Calculations on RuAl2 in I4/mmm with PBEsol yield a volume of 13.8 A^3/atom.